Computed values

When CsGd2Ag3Te5 (Cmcm) is calculated with r2SCAN+rVV10, the highest phonon frequency is 154 cm-1, the mean phonon frequency is 89 cm-1, the Debye temperature of the mean phonon frequency is 171 K, the widest phonon gap is 0 cm-1, the zero point energy is 16.6 meV/atom and the isochoric specific heat at 298 K is 0.191 J/(g K).
When Mn2In2O7 (Fd-3m) is calculated with r2SCAN+U, the highest phonon frequency is 783 cm-1, the mean phonon frequency is 378 cm-1, the Debye temperature of the mean phonon frequency is 726 K, the widest phonon gap is 16 cm-1, the zero point energy is 70.4 meV/atom and the isochoric specific heat at 298 K is 0.452 J/(g K).
When Yb2Sn (P63/mmc) is calculated with r²SCAN, the highest phonon frequency is 144 cm-1, the mean phonon frequency is 83 cm-1, the Debye temperature of the mean phonon frequency is 160 K, the widest phonon gap is 7 cm-1, the zero point energy is 15.5 meV/atom and the isochoric specific heat at 298 K is 0.159 J/(g K).
We ran r2SCAN+rVV10 on ordered Cd0.5Zn0.5Se (Pmn21) and found that its highest phonon frequency is 237 cm-1, its highest longitudinal phonon frequency at gamma is 237 cm-1, its mean phonon frequency is 138 cm-1, its Debye temperature of the mean phonon frequency is 265 K, its widest phonon gap is 0 cm-1 and its zero point energy is 25.7 meV/atom.